Calculated properties

Q: What does r2SCAN+rVV10 give for demicheleite-(Br) (BiSBr) [Pnma]?
A: The conduction-band effective mass is 0.50 m0.